Simulation summary

compound	symmetry	system	functional	remark	result
RbKCu<sub>4</sub>Cl<sub>4</sub>I<sub>2</sub>	Pm	+1.5% biaxial strain parallel to (100)	HSE06	doubtful	direction-averaged hole mass m<sub>h</sub> (harmonic mean) 2.794 mₑ
Mg<sub>2</sub>ZnAl	P6<sub>3</sub>/mmc	-	PET-OMat-S (machine-learned potential)	-	volume per atom 19.3 Å³ per atom